DFT results

* CdHg<sub>2</sub>ZnTe<sub>4</sub> (cadmium mercury zinc telluride) [P-42m], neutral missing Cd atom (VCd), 32-site supercell, all Δμ = 0 relative to the elemental phases: SOGGA (remark: doubtful: it includes the strain energy of another functional's geometry) defect formation energy 2.07 eV
* MgLaSn intermetallic [P4/nmm], neutral missing La atom (VLa), 24-site supercell, all Δμ = 0 relative to the elemental phases: mBEEF (remark: doubtful: it includes the strain energy of another functional's geometry) defect formation energy 2.18 eV
* Pb7 Se1 Te6 [P-1], neutral missing Pb atom (VPb) (site 1 of 4), 28-site supercell, all Δμ = 0 relative to the elemental phases: LDA (remark: doubtful: it includes the strain energy of another functional's geometry) defect formation energy 2.13 eV
* FeRh<sub>2</sub>Co intermetallic [I-4m2], neutral missing Co atom (VCo), 32-site supercell, all Δμ = 0 relative to the elemental phases: PBEsol defect formation energy 1.77 eV
* Ba<sub>2</sub>Ga<sub>3</sub>Al<sub>4</sub>Ge (barium gallium aluminum germanide) [P-4m2], neutral Ga antisite on the Al site (GaAl) (site 3 of 3), 40-site supercell, all Δμ = 0 relative to the elemental phases: PBEsol defect formation energy -0.18 eV
* TiCo<sub>5</sub>Al<sub>4</sub> intermetallic [P4/mmm], neutral Al antisite on the Ti site (AlTi), 40-site supercell, all Δμ = 0 relative to the elemental phases: r²SCAN (remark: doubtful: it includes the strain energy of another functional's geometry) defect formation energy -1.48 eV
* Sr<sub>2</sub>CaPbS<sub>4</sub> (strontium calcium lead sulfide) [P2/m], neutral missing S atom (VS) (next to 1 Ca, 2 Pb and 3 Sr), 32-site supercell, all Δμ = 0 relative to the elemental phases: PET-MAD-S 1.6 (machine-learned potential) defect formation energy 4.44 eV
* Ta5MoN6 [P31m], neutral N vacancy (next to 5 Ta), 36-atom cell, from the pure elements: SevenNet-l3i5 (machine-learned potential) defect formation energy 3.44 eV
* Sc<sub>3</sub>Cu<sub>2</sub>Zn<sub>3</sub> intermetallic [P-62m], neutral missing Zn atom (VZn), 24-site supercell, all Δμ = 0 relative to the elemental phases: PBEsol defect formation energy 1.51 eV
* CoCuAl<sub>4</sub> intermetallic [P3m1], neutral missing Al atom (VAl) (next to 12 Al), 24-site supercell, all Δμ = 0 relative to the elemental phases: LDA (remark: doubtful: it includes the strain energy of another functional's geometry) defect formation energy 0.89 eV
* Co2Ni2GeSi3 [Pm], neutral Si vacancy (next to 4 Co, 2 Ge and 2 Ni), 32-atom cell, from the pure elements: HSE06 (remark: doubtful: it includes the strain energy of another functional's geometry) defect formation energy 3.41 eV
* ZrNbMo [Imma], neutral Nb-on-Zr antisite, 36-atom cell, from the pure elements: PBEsol defect formation energy 0.43 eV
* Mg<sub>6</sub>Pt<sub>5</sub>Au intermetallic [P2/m], neutral missing Pt atom (VPt) (next to 8 Mg and 4 Pt), 24-site supercell, all Δμ = 0 relative to the elemental phases: r²SCAN defect formation energy 2.15 eV
* Ge8 Si1 Sn3 [Pmm2], neutral missing Sn atom (VSn) (next to 4 Ge), 24-site supercell, all Δμ = 0 relative to the elemental phases: N12 (remark: doubtful: it includes the strain energy of another functional's geometry) defect formation energy 2.41 eV
* Sr<sub>2</sub>AgCu<sub>3</sub>P<sub>4</sub> (strontium silver copper phosphide) [P-4m2], neutral Ag interstitial (Ag<sub>i</sub>), 30-site supercell, all Δμ = 0 relative to the elemental phases: vdW-DF2 (remark: doubtful: it includes the strain energy of another functional's geometry) defect formation energy 3.31 eV
* Y4SbBi3 [P2/c], neutral Bi vacancy (site 1 of 3), 32-atom cell, from the pure elements: PBEsol defect formation energy 2.86 eV
* C3 N4 Zr7 [Cm], neutral missing Zr atom (VZr) (site 1 of 7), 42-site supercell, all Δμ = 0 relative to the elemental phases: HSE06 (remark: doubtful: it includes the strain energy of another functional's geometry) defect formation energy 6.41 eV
* Bi2 Cl1 O4 Tm1 [P4/mmm], neutral missing Cl atom (VCl), 32-site supercell, all Δμ = 0 relative to the elemental phases: MACE-MPA-0 (machine-learned potential) defect formation energy 2.53 eV
* TiCu<sub>5</sub> intermetallic [F-43m], neutral Ti antisite on the Cu site (TiCu) (16-fold site), 24-atom supercell, Cu-rich conditions: PBEsol defect formation energy 0.44 eV
* Pd<sub>12</sub>Ag<sub>3</sub>Cu intermetallic [P4/mmm], neutral Pd antisite on the Ag site (PdAg) (site 1 of 2), 32-site supercell, all Δμ = 0 relative to the elemental phases: PBEsol defect formation energy 0.10 eV
* Ca2Cu3AlGe4 [P-4m2], neutral O interstitial, 30-atom cell, from the pure elements: PBEsol defect formation energy -2.17 eV
* Ba3 Cu2 O5 S2 Sc2 [I4/mmm], neutral Sc antisite on the Cu site (ScCu), 28-site supercell, all Δμ = 0 relative to the elemental phases: r²SCAN+rVV10 defect formation energy 0.18 eV
* MoRh<sub>7</sub> intermetallic [Fm-3m], neutral missing Rh atom (VRh) (next to 2 Mo and 10 Rh), 32-atom supercell, Mo-rich conditions: PBEsol defect formation energy 2.25 eV
* InAlAsSb [Cm], neutral Sb vacancy (site 4 of 4), 32-atom cell, from the pure elements: AM05 (remark: doubtful: it includes the strain energy of another functional's geometry) defect formation energy 2.17 eV